First-principles data

According to DFT (PBEsol), BiZnCsF6 in P312 has an elastic stiffness c33 of 25.48 GPa, an elastic stiffness c44 of 9.17 GPa, a Poisson's ratio (Voigt–Reuss–Hill average) of 0.363, a polycrystalline P-wave velocity of 2.822 km s⁻¹, a polycrystalline transverse sound velocity of 1.308 km s⁻¹ and a Debye temperature derived from elastic moduli of 159.6 K.
According to DFT (PBEsol), CsHSe in R3m (remark: without LO-TO splitting) has a highest phonon wavenumber at q = 0 (without LO–TO splitting) of 2293 cm-1.
According to HSE12s, SnSi3 in R-3m (+3% biaxial strain in the (0001) plane) has an average volume per atom of 25 A^3/atom.
At the PET-OMat-S (machine-learned potential) level, YAu2Cd in Fm-3m shows a formation energy from the elements of -0.7 eV/atom.